Computed values

Task: estimate the rev-vdW-DF2 with HSE06 band edges result for a Cl-on-Se substitution (ClSe) in MgZnSe$_2$ (P$\bar{4}$m2) (atomically ordered alloy, each species in equilibrium with its pure elemental phase) (remark: not checked against measurements).
Answer: formation energy ΔE$_f$ with the Fermi level at the center of the bandgap -0.68 eV and defect charge state q (E$_F$ at midgap) 1 e

Task: estimate the r2SCAN on r2SCAN+rVV10 geometries result for a surface Ir atom (bonded to 9 Ir, and to Ru of the adsorbate; 1.2 Å below the adsorbate-free surface's top heavy atom; one of 2 alike) beside the adsorbed product of the step Ru(EtCp)2 → Ru(EtCp)* + EtCp* on Ir(111) surface with a 1/4 ML (2×2) oxygen overlayer in fcc hollow sites (surface coverage 0.98 nm⁻²) (remark: the product may have lower forms).
Answer: ground-state QTAIM charge of Ir -0.09 e, Ir Bader charge (core-hole state, incl. hole charge) -0.25 e and max–min spread in initial-state Ir 4f7/2 chemical shifts among like atoms 0.15 eV

Q: What does HISS + transition-state theory with r2SCAN prefactors give for hydrogen interstitial (H_i) in amorphous Ga-Zn oxide with Ga:Zn = 2:1 (number of atoms: 168, sample index: 1) (remark: a learned potential made the glass; the activation energy is too high, to judge by measurements)?
A: The log10 D (cm²/s) at 100 °C, E$_F$ at the CBM, with trapping in charge state -1 is -26.4, the log10 D (cm²/s) at 200 °C, E$_F$ at the CBM, with trapping in charge state -1 is -20.8, the log10 D (cm²/s) at 300 °C, E$_F$ at the CBM, with trapping in charge state -1 is -17.2 and the log10 D (cm²/s) at 400 °C, E$_F$ at the CBM, with trapping in charge state -1 is -14.7.

Task: estimate the r²SCAN result for an extra S atom in amorphous W2N (mean over cells, without zero-point energy) (remark: not checked against measurements; a site's energy may be too low, if the glass itself settled; a cell of the glass isn't fully settled; a most stable site has a host atom moved to another place, and a lower one may have been missed; the glass itself settled at a site, which makes this unsure; a learned potential made the glass).
Answer: solution energy per atom at the energetically most favourable site, relative to spin-triplet S$_2$(g) -1.71 eV

Q: What does LAK ΔSCF on r2SCAN geometries give for an In atom (neighbours O at 2.11, 2.15, 2.26 and 2.28 Å; H at 1.76 Å; nearest metal Zn at 3.00 Å; 1.76 Å from the defect) at an O vacancy with one H 4.2 Å away (charge +1; as H on metal; the missing O was bonded to 3 In and 1 Zn; the metals nearest to the vacant site are In at 2.0 Å, In at 2.3 Å, In at 2.5 Å, Zn at 2.6 Å and Zn at 2.6 Å) in amorphous In-Zn mixed oxide with a molar In-to-Zn ratio of 1:1 (remark: not checked against measurements; a learned potential made the glass; without the cell's charged background, about 0.2 eV higher per unit of positive charge)?
A: The In 3d BE shift vs. mean In BE of the defect-free film is -0.01 eV.

Task: estimate the HSE06 on r2SCAN geometries result for an In atom (with a share of the trapped electrons; neighbours O at 2.12, 2.15, 2.18, 2.22 and 2.61 Å; nearest metal Ga at 2.61 Å; 3.73 Å from the defect) at interstitial H (charge -1; as a hydroxyl; nearest metals Ga at 2.3 Å, In at 2.4 Å, Ga at 2.6 Å, In at 2.6 Å and In at 3.4 Å) in amorphous In-Ga mixed oxide with a molar In-to-Ga ratio of 3:1 (remark: such values missed their lab check, which had only other elements; a learned potential made the glass; it may ionize in a larger cell; metals trap two of the electrons, and in HSE06 such forms are almost never as stable as charge +1).
Answer: QCC C_Q for In-115 310 MHz and EFG asymmetry parameter η 0.86

Q: What does PBEsol on r2SCAN geometries give for K on V's site in VN (P-6m2) (remark: not checked against measurements; a structure wasn't relaxed in its final electronic state)?
A: The defect formation energy of dissolved K, chemical potentials fixed by bulk K and bulk V is 9.98 eV.

Task: estimate the TASK on r2SCAN geometries result for ZnSe (F-43m) with N on 6.25% of the Se sites (1.4×10²¹ cm⁻³) (periodic array of neutral dopants, at the undoped r2SCAN lattice, no spin-orbit coupling) (remark: the same calculation in HSE06 missed its lab check).
Answer: absorption-edge blueshift of the pristine host in the rigid-band approximation (RBA) at equivalent hole doping 0.425 eV, hole optical mass from rigid-band filling of the pure host to the same carrier concentration 0.716 m_e and bare plasma energy for the same number of holes in the rigid bands of the undoped host 1.63 eV